DFT results

oxygen vacancy (V_O) close to the interface between amorphous Al2O3 and amorphous InGa3Zn2O8, 6.7 Å into the amorphous InGa3Zn2O8 from interface 2, total charge +2, reaction: H in the O vacancy + H on a nearby anion → the vacancy + H2 / HISS + transition-state theory with a kT/h prefactor (remark: one path at one site in one model; not checked against measurements) / zero-point-corrected log10 of the reverse reaction rate in s⁻¹ at 125 °C: 9.5 / zero-point-corrected log10 of the reverse reaction rate in s⁻¹ at 400 °C: 11.1